Computed values

crystal & symmetry & system & method & formation energy of a neutral vacancy of the highest-electronegativity element, including the random phase approximation correction [eV] \\
\hline
WC-type NbN & P-6m2 & neutral N vacancy & r2SCAN with the RPA's correction & 4.50 \\
HfTi$_4$N$_4$ & I4/m & neutral V$_{\mathrm{N}}$ & r2SCAN with the RPA's correction & 3.22 \\
AlB2-type zirconium diboride & P6/mmm & neutral V$_{\mathrm{B}}$ & r2SCAN with the RPA's correction & 3.50 \\
CaMgS$_2$ & R$\bar{3}$m & neutral V$_{\mathrm{S}}$ & r2SCAN with the RPA's correction & 5.26 \\
HoIr & Pm$\bar{3}$m & neutral V$_{\mathrm{Ir}}$ & r2SCAN with the RPA's correction & 1.39 \\
TiSnO$_4$ & Cmmm & neutral V$_{\mathrm{O}}$ & r2SCAN with the RPA's correction & 4.50 \\